Calculated properties

amorphous 10:1:1 indium-gallium-zinc oxide, O atom (bonded to 2 In and 1 Ga; to 2 In, 1 Ga and 1 Zn without the defect; 3.08 Å from the defect) at an O vacancy with one H 2.6 Å away (charge -1; as H on metal; the missing O was bonded to 3 In; the metals nearest to the vacant site are In at 1.9 Å, In at 2.2 Å, In at 2.3 Å, In at 2.9 Å and Zn at 3.2 Å) by LAK on r²SCAN geometries (remark: such values missed their lab check; a learned potential made the glass; it may ionize in a larger cell; metals trap two of the electrons, and in HSE06 such forms are almost never as stable as charge +1) => ¹⁷O quadrupolar coupling constant C_Q 3.89 MHz
a-InZnO (In:Zn = 1:1), O atom (bonded to 3 In and 1 Zn; 3.50 Å from the defect) at an O vacancy holding two H (charge +2; as one H on metal and a hydroxyl; the missing O was bonded to 3 In and 1 Zn; nearest metals Zn at 1.8 Å, In at 2.2 Å, In at 2.3 Å, In at 2.8 Å and In at 3.0 Å) by HSE06 on r²SCAN geometries (remark: such values missed their lab check; a learned potential made the glass) => ¹⁷O quadrupolar coupling constant C_Q 3.30 MHz
amorphous 2:3:1 indium-gallium-zinc oxide, O atom (bonded to 3 Ga; 3.21 Å from the defect) at interstitial H (charge -1; as H on metal; nearest metals Zn at 1.6 Å, Ga at 1.7 Å, Ga at 3.2 Å, Ga at 3.5 Å and Zn at 3.6 Å) by LAK on r²SCAN geometries (remark: such values missed their lab check; a learned potential made the glass; usually not the lowest form at this charge) => ¹⁷O quadrupolar coupling constant C_Q 5.79 MHz
amorphous In-Ga oxide (In:Ga = 1:5), O atom (bonded to 3 Ga; 2.67 Å from the defect) at an O vacancy holding one H (charge -1; as H on metal; the missing O was bonded to 1 In and 2 Ga; nearest metals Ga at 1.4 Å, Ga at 1.6 Å, In at 2.4 Å, Ga at 2.9 Å and Ga at 3.4 Å) by HSE06 on r²SCAN geometries (remark: such values missed their lab check; a learned potential made the glass; metals trap two of the electrons, and in HSE06 such forms are almost never as stable as charge +1) => ¹⁷O quadrupolar coupling constant C_Q 5.81 MHz
a-InZnO (In:Zn = 2:1), O atom (bonded to 1 In and 2 Zn; 2.60 Å from the defect) at an O vacancy holding one H (charge -1; as H on metal; the missing O was bonded to 2 In and 2 Zn; nearest metals Zn at 1.8 Å, In at 1.8 Å, Zn at 2.3 Å, In at 2.3 Å and Zn at 3.3 Å) by LAK on r²SCAN geometries (remark: such values missed their lab check; a learned potential made the glass; the structure isn't a minimum in HSE06; it may ionize in a larger cell; metals trap two of the electrons, and in HSE06 such forms are almost never as stable as charge +1) => ¹⁷O quadrupolar coupling constant C_Q 3.40 MHz
amorphous 5:1:6 indium-gallium-zinc oxide, O atom (bonded to 1 In and 3 Zn; to 1 In and 2 Zn without the defect; 3.84 Å from the defect) at interstitial H (charge +1; as a hydroxyl; nearest metals Zn at 2.4 Å, Zn at 2.4 Å, In at 2.6 Å, Ga at 2.7 Å and In at 2.9 Å) by HSE06 on r²SCAN geometries (remark: such values missed their lab check; a learned potential made the glass) => ¹⁷O quadrupolar coupling constant C_Q 1.85 MHz
a-GaZnO (Ga:Zn = 5:1), O atom (bonded to 3 Ga; 3.70 Å from the defect) at interstitial H (charge +1; as a hydroxyl; nearest metals Ga at 2.4 Å, Ga at 2.5 Å, Ga at 2.5 Å, Zn at 3.0 Å and Ga at 3.1 Å) by r²SCAN (remark: such values missed their lab check; a learned potential made the glass) => ¹⁷O quadrupolar coupling constant C_Q 6.01 MHz, η (EFG) 0.38
a-InZnO (In:Zn = 5:1), O atom (bonded to 3 In; to 4 In without the defect; 3.41 Å from the defect) at interstitial H (charge -1; as H on metal; nearest metals In at 1.7 Å, In at 2.5 Å, In at 3.1 Å, In at 3.3 Å and In at 3.4 Å) by r²SCAN (remark: such values missed their lab check; a learned potential made the glass; usually not the lowest form at this charge; includes a lasting rearrangement of the glass) => ¹⁷O quadrupolar coupling constant C_Q 3.83 MHz, η (EFG) 0.33
amorphous 1:2:1 indium-gallium-zinc oxide, O atom (bonded to 1 In and 2 Ga; 2.84 Å from the defect) at an O vacancy (charge 0; the missing O was bonded to 2 Ga and 1 Zn; nearest metals Ga at 1.6 Å, Ga at 1.9 Å, Zn at 2.6 Å, Ga at 3.0 Å and Ga at 3.1 Å) by LAK on r²SCAN geometries (remark: such values missed their lab check; a learned potential made the glass) => ¹⁷O quadrupolar coupling constant C_Q 5.45 MHz
a-InZnO (In:Zn = 1:2), O atom (bonded to 2 In and 2 Zn; 3.34 Å from the defect) at an O vacancy (charge +2; the missing O was bonded to 2 In and 2 Zn; nearest metals Zn at 1.7 Å, In at 2.2 Å, In at 2.3 Å, Zn at 2.9 Å and Zn at 3.2 Å) by r²SCAN (remark: such values missed their lab check; a learned potential made the glass) => ¹⁷O quadrupolar coupling constant C_Q 1.73 MHz, η (EFG) 0.89
amorphous In$_{2}$O$_{3}$, O atom (bonded to 4 In; 3.52 Å from the defect) at an O vacancy holding one H (charge +1; as H on metal; the missing O was bonded to 4 In; nearest metals In at 2.0 Å, In at 2.4 Å, In at 2.5 Å, In at 2.6 Å and In at 3.4 Å) by HSE06 on r²SCAN geometries (remark: such values missed their lab check; a learned potential made the glass) => ¹⁷O quadrupolar coupling constant C_Q -1.35 MHz
amorphous In-Ga-Zn oxide (In:Ga:Zn = 1:1:4), O atom (bonded to 1 Ga and 3 Zn; 3.04 Å from the defect) at interstitial H (charge +1; as a hydroxyl; nearest metals Zn at 2.3 Å, Ga at 2.6 Å, Ga at 2.7 Å, In at 2.9 Å and Zn at 2.9 Å) by HSE06 on r²SCAN geometries (remark: such values missed their lab check; a learned potential made the glass) => ¹⁷O quadrupolar coupling constant C_Q 4.14 MHz